First-principles data

gaseous CH3NHCH2 by ωB97X-D3(BJ) => dipole moment 1.14 D
single gas-phase pair of neutral N and Nb atoms, lowest electronic state found, positive when Nb carries the partial positive charge by scalar-relativistic r2SCAN => dipole moment at a separation of 1 Å 1.52 D, dipole moment at a separation of 1.1 Å -1.39 D, dipole moment at a separation of 1.2 Å -0.34 D, dipole moment at a separation of 1.3 Å 0.71 D, dipole moment at a separation of 1.4 Å 1.68 D, dipole moment at a separation of 1.5 Å 2.53 D
gaseous Ru(PhEt)(C4H6), name: (butadiene)(ethylbenzene)ruthenium by ωB97M-V without VV10//ωB97X-D3(BJ) => dipole moment 2.42 D
single gas-phase pair of neutral Fe and Hf atoms, lowest electronic state found, positive when Hf carries the partial positive charge by scalar-relativistic r2SCAN => dipole moment at a separation of 1.3 Å 0.41 D, dipole moment at a separation of 1.4 Å 0.30 D, dipole moment at a separation of 1.5 Å 0.18 D, dipole moment at a separation of 1.6 Å 0.10 D, dipole moment at a separation of 1.8 Å 0.32 D